{"formula": "amorphous SiO₂ with 4.1 OH per 100 Å² of surface", "case": "reaction C3H9Si* + NH3 → C3H11NSi + H* at a full inhibitor layer of (dimethylamino)trimethylsilane (bound by SiMe3(NMe2) + H* → SiC3H9* + C2H7N; 2.8 per nm²), 1.45 nm² periodic slab model", "xc": "r2SCAN+rVV10", "remark": "this method missed its lab check on layers' densities and losses; one patch of a glass that a learned potential made; the slab has a lower form", "transition-state energy relative to the adsorbed state [eV]": 1.24, "ETS relative to the separated reactants [eV]": 0.87, "E(adsorbed products) − E(separated reactants) [eV]": 0.21, "net reaction energy with reactants and products at infinite separation [eV]": 1.03, "energy of desorption of the volatile product [eV]": 0.82}
{"formula": "Si(100)-(2×1) fully covered by NH₂–Si–Si–H dimers, all oriented the same way within the row", "case": "etch step (*Si)2(*SiH)Si(NH2) + H2O(g) → (*Si)2(*SiH)Si(OH) + NH3(g) (H2O replacing NH2), lateral cell size: 1.18 nm²", "xc": "HSE06-D3(BJ)//r2SCAN+rVV10 with a ωB97M-V cluster correction", "remark": "r2SCAN+rVV10 missed its lab check on barriers", "ΔE‡ relative to the adsorbed reactants [eV]": 0.86, "TS energy relative to isolated reactants [eV]": 0.36, "reverse activation barrier with respect to the adsorbed final state [eV]": 0.97}